Calculated properties

Q: What does r²SCAN+rVV10 give for CuAl2(110) deposited on PaAs(100)?
A: The separation work is 2.00 J/m2, the minimum atom–atom distance between film and substrate is 2.45 Å and the Φ(CuAl2) − Φ(PaAs) is 1.14 eV.

Q: What does r²SCAN+rVV10 give for P-3m1 PtS2(0001) on I41/a BaAu2O4(100)?
A: The separation work is 1.10 J/m2, the minimum atom–atom distance between film and substrate is 1.56 Å and the interfacial dipole is 0.52 eV.

Q: What does r²SCAN+rVV10 give for MoC(10-10) deposited on LaScO3(001) (remark: this method failed a lab check: work of separation)?
A: The separation work is 1.73 J/m2.

Task: estimate the r²SCAN+rVV10 result for a film of CuZn(110) on tungsten carbide-type TaN(10−10).
Answer: ideal work of separation (W_sep) 1.78 J/m2, adhesion energy Wad (capped at twice the metal's surface energy) 1.78 J/m2, contact angle (CA) 84 degrees and film–substrate separation 2.00 Å

Task: estimate the r²SCAN+rVV10 result for hexagonal C(0001) deposited on V2B3(111).
Answer: separation work 0.45 J/m2, minimum atom–atom distance between film and substrate 2.49 Å and Φ(C) − Φ(V2B3) -0.56 eV

Q: What does r²SCAN+rVV10 give for CoO(100) deposited on InGaAs2(001) [zincblende (100)]?
A: The separation work is 1.03 J/m2, the minimum atom–atom distance between film and substrate is 1.95 Å and the interfacial dipole is -0.97 eV.

Task: estimate the r²SCAN+rVV10 result for NiAl(110) on TaB(101) (CrB structure).
Answer: ideal work of separation (W_sep) 3.57 J/m2, adhesion energy Wad (capped at twice the metal's surface energy) 3.57 J/m2, contact angle (CA) 38 degrees and film–substrate separation 1.65 Å

Q: What does r²SCAN+rVV10 give for Sb2S3(100) deposited on BeTe(110)?
A: The separation work is 0.30 J/m2, the minimum atom–atom distance between film and substrate is 2.16 Å and the interfacial dipole is -0.99 eV.

Q: What does r²SCAN+rVV10 give for La2SiO5(010) deposited on ZnTe(110)?
A: The separation work is 0.64 J/m2, the minimum atom–atom distance between film and substrate is 1.89 Å and the interfacial dipole is -0.31 eV.

Q: What does r²SCAN+rVV10 give for AlInN2(100) [wurtzite (11-20)] deposited on Cu2O(111)?
A: The separation work is 2.01 J/m2, the minimum atom–atom distance between film and substrate is 1.77 Å and the interfacial dipole is 0.59 eV.

Task: estimate the r²SCAN+rVV10 result for As2O5(100) deposited on PbS(100).
Answer: separation work 1.06 J/m2, minimum atom–atom distance between film and substrate 2.36 Å and interfacial dipole 2.00 eV

Task: estimate the r²SCAN+rVV10 result for VH2(111) deposited on PtSe2(0001).
Answer: separation work 0.36 J/m2, minimum atom–atom distance between film and substrate 2.36 Å and Φ(VH2) − Φ(PtSe2) -0.38 eV

Task: estimate the r²SCAN+rVV10 result for BP(110) deposited on SrTa2O6(100).
Answer: separation work 1.19 J/m2, minimum atom–atom distance between film and substrate 1.46 Å and interfacial dipole 1.95 eV

Q: What does r²SCAN+rVV10 give for BaAu2O4(110) deposited on SrSb2O6(11-20)?
A: The separation work is 1.00 J/m2, the minimum atom–atom distance between film and substrate is 1.96 Å and the interfacial dipole is -0.05 eV.

Task: estimate the r²SCAN+rVV10 result for NbGa3(112) deposited on Sr2B2O5(001) (remark: this method failed a lab check: work of separation).
Answer: separation work 0.89 J/m2

Q: What does r²SCAN+rVV10 give for Cu2HgSiSe4(010) deposited on YF3(101)?
A: The separation work is 0.43 J/m2, the minimum atom–atom distance between film and substrate is 2.24 Å and the interfacial dipole is -0.10 eV.